Simulation summary

Mo4Cr2S4AsSe7 (Cm) (middle impurity pair) was studied in r²SCAN+rVV10, where its closest separation of the As atom pair equals 4.771 angstrom.

Sc4Nb6Ge5As (Amm2) (dopants far apart) was studied in r²SCAN, where its closest separation of the As atom pair equals 5.411 angstrom.

Hg7ZnAsTe7 (P1) (near configuration) was studied in r²SCAN, where its closest separation of the As atom pair equals 4.522 angstrom.

Pt9Ge5As (P21/m) (middle impurity pair) was studied in r²SCAN, where its closest separation of the As atom pair equals 4.172 angstrom.

Zr2Pt4S6AsSe5 (Cm) (near configuration) was studied in r²SCAN+D3(BJ), where its closest separation of the As atom pair equals 3.055 angstrom.

Within r²SCAN, Pb6Sn2Se2AsTe5 (Cm) (dopants far apart) is found to have a closest separation of the As atom pair of 7.451 angstrom.

Gd6AsO8 (P3) (middle impurity pair) was studied in PBEsol, where its closest separation of the As atom pair equals 3.653 angstrom.

Nb5AsTe2 (P1) (middle impurity pair) was studied in r²SCAN, where its closest separation of the As atom pair equals 3.378 angstrom.

Ta9As2Te16 (P1) (far pair) was studied in r²SCAN+D3(BJ), where its closest separation of the As atom pair equals 4.652 angstrom.

In15Ga9Te12As2Se10 (Cm) (near configuration) was studied in r²SCAN+D3(BJ) (remark: doubtful: the cells may differ in a second way, such as a distortion that only some of them made, so their differences needn't come from the stated change), where its closest separation of the As atom pair equals 2.631 angstrom.